Calculated properties

Task: estimate the HISS result for H_i in the interfacial region of Al2O3 on Ge(001) (2.2 Å into the amorphous Al2O3 from interface 2, the lower (001) face of Ge against Al2O3, bonded to 1 O at charge +1, bonded to 1 O at charge -1) (remark: one site in one model; the H stays a proton, with its electrons on the stack's own atoms; the same calculation in HSE06 missed its lab check).
Answer: effective Hubbard correlation energy U of the defect at charge 0 -0.82 eV

Task: estimate the DD-PBE0 on HSE06 geometries result for Sn-site Tc in rutile tin dioxide (charge +2, spin 1/2, about D2h symmetry, nucleus: O with 1 Tc at 1.93 Å and 2 Sn at 2.14 to 2.17 Å, 1.93 Å from the atom with the most spin, mean of 4 alike).
Answer: ¹⁷O isotropic hyperfine coupling constant 0.57 MHz, anisotropic part b of the ¹⁷O hyperfine interaction (A∥ = a_iso + 2b) -6.65 MHz, ¹⁷O NQCC 2.99 MHz and net spin within the atom's Voronoi cell 0.026 electrons

Task: estimate the r²SCAN+rVV10 result for the band of the O-H stretch of weakly hydrogen-bonded OH bonded to Ru and Si (one mode per cell) at the reacting site after the step O-H* + Ru(EtCp)(dmpd) → O-Ru(dmpd)* + EtCpH (dmpd = 2,4-dimethylpentadienyl) on (101)-oriented alpha-cristobalite SiO2 with 4.9 Q3 Si-OH surface sites per nm² (1.6 nm² surface cell) (remark: the product may have lower forms).
Answer: d_avg of the bonds involved in the stretching mode 0.972 angstrom, Cartesian interatomic force constant along the bond 45.7 eV/Å² and H-bond contact distance between H and O 2.28 angstrom

Task: estimate the rev-vdW-DF2 result for the reaction Ir(acac)(CO)2* → Ir(acac)(CO)* + CO* on Ir(211) precovered with 6.6 CH3 per nm² (1.82 nm² cell, acac: acetylacetonate).
Answer: TS Ir···C distance (bond cleavage) 2.40 angstrom, transition-state imaginary-mode wavenumber with immobile slab atoms, sign dropped 123 1/cm, total net Bader charge of the adsorbed species in the TS geometry -0.56 e and ZPE difference between transition state and initial state -0.02 eV

Q: What does HSE06 give for the Mo interstitial in rhombohedral lithium niobate in R3c, no. 161 (using elemental reference phases for the atomic chemical potentials) (remark: a lower state may be missing; the guest may have taken a host atom's site; a hybrid suits this metal reservoir poorly; not checked against measurements)?
A: The charge-state +2 formation energy (E_F at the VB maximum) is -5.31 eV.

Q: What does RPBE ΔSCF on r²SCAN+rVV10 geometries give for a Hf atom (in Cl3Hf; bonded to 3 Cl, and to 2 O of the surface) of reacted HfCl4 (split into Cl3Hf (on O and W) and Cl (on W)) on W(110), with half a layer of O in threefold hollows (2×1) (coverage 0.88 per nm²) (remark: not checked against measurements; other products may be lower; less sure for a transition metal in a compound)?
A: The shift in Hf 4f7/2 core ionisation energy (binding energy plus adsorbate-free surface work function) relative to hafnium attached to 4 Cl in HfCl4 gas is -2.67 eV.

Task: estimate the ωB97M-V//ωB97X-D3(BJ) result for the gas-phase dissociative electron attachment e⁻ + Co(CO)(NO)(py) → Co(CO)(py) + NO⁻ (py: pyridine) (remark: not checked against measurements; spin-contaminated).
Answer: thermodynamic threshold energy at 0 K 1.48 eV

Q: What does r²SCAN+rVV10 give for a rearranged form of bare β-Si3N4(0001), after adsorbing 9.3 HF per nm² (1.50 nm² cell) (remark: a rebuilt layer, which a real surface needn't reach)?
A: The Q_Bader (mean) of added H bound to 1 N is 0.43 e and the mean H-N bond distance for added H coordinated to 1 N is 1.014 angstrom.